DFT results

KMo2Cl4F3 (C2, monoclinic) was studied in HSE06, where its calculated direct gap E_g^dir equals 3.76 eV.